Computed values

We ran r2SCAN meta-GGA on orthorhombic nickel monophosphide (Pbca) and found that its average atomic basin volume of nickel from Bader analysis is 10.3 Å³ and its average atomic basin volume of phosphorus from Bader analysis is 14.7 Å³.
We ran r2SCAN meta-GGA on MgZr2Al (P4/mmm) and found that its modulus of elasticity in shear is 38.5 GPa, its Young's modulus of elasticity is 99.7 GPa, its Poisson's ratio is 0.30, its density is 4.65 g/cm³, its bulk modulus of elasticity is 81.4 GPa and its universal anisotropy factor AU is 2.3.
We ran r2SCAN meta-GGA on orthorhombic Sc2Pd3Si5 (scandium palladium silicide) (Ibam) and found that its mean atomic volume is 16.0 Å^3/atom.
We ran r2SCAN meta-GGA on tetragonal intermetallic HfZr2Ga9 (P4/mmm) and found that its modulus of elasticity in shear is 36.1 GPa, its Young's modulus of elasticity is 97.1 GPa, its Poisson's ratio is 0.35, its density is 8.04 g/cm³, its bulk modulus of elasticity is 105 GPa and its universal anisotropy factor AU is 0.08.
When trigonal ScHfN (scandium hafnium nitride) (P3m1) is calculated with r2SCAN meta-GGA, the interband imaginary permittivity ε″ at 3 eV is 8.1 and the interband imaginary permittivity ε″ at 5 eV is 7.5.
We ran HSE06 hybrid DFT on rhombohedral Ba2NdO6Sb (R-3) (remark: 4f levels left out) and found that its theoretical energy gap is 5.73 eV.
When GaNbF6 (P312) is calculated with r2SCAN meta-GGA, the nearest-neighbour bond length d(Nb–F) is 1.91 Å and the nearest-neighbour bond length d(Ga–F) is 2.60 Å.
We ran r2SCAN+rVV10 on CsCeAuSe3 (Cmcm) and found that its theoretical energy gap is 0.71 eV.
We ran r2SCAN meta-GGA on tetragonal Cs3Mg2H7 (cesium magnesium hydride) (I4/mmm) and found that its mean atomic volume is 17.7 Å^3/atom.
We ran HSE06 hybrid DFT on Hg2PaBr4 (C2/m) and found that its theoretical Eg^dir is 1.38 eV.
When orthorhombic LaCr2C2 (lanthanum chromium carbide) (Fddd) is calculated with r2SCAN meta-GGA, the magnetic moment per atom is 0.00 Bohr magnetons per atom.
We ran r2SCAN meta-GGA on monoclinic intermetallic Y2Cu7Ga3 (P2/m) and found that its average atomic basin volume of yttrium from Bader analysis is 15.4 Å³, its average atomic basin volume of copper from Bader analysis is 14.5 Å³ and its average atomic basin volume of gallium from Bader analysis is 16.8 Å³.
We ran r2SCAN meta-GGA on CaAu9Al2 (I41/amd) and found that its CIELAB lightness is 90, its redness (a*) is -2, its b* coordinate in CIELAB colour space is 15 and its CIE 1976 a,b chroma is 15.
When orthorhombic LiEuO2 (lithium europium oxide) (Pnma) is calculated with r2SCAN meta-GGA, the average partial charge on lithium by Bader partitioning is 0.88 e, the average partial charge on europium by Bader partitioning is 2.02 e and the average partial charge on oxygen by Bader partitioning is -1.45 e.
We ran r2SCAN+rVV10 on trigonal Cl2HK3 (P-3m1) and found that its hull distance is 12 meV/atom, its cohesive energy Ec is 2.90 eV atom⁻¹ and its density is 1.88 g/cm³.
We ran r2SCAN meta-GGA on orthorhombic Gd3VO7 (gadolinium vanadium oxide) (C222_1) and found that its hole effective mass along the a axis is 1.3 m_e, its b-axis hole effective mass is 3.0 m_e and its c-axis hole effective mass is 3.7 m_e.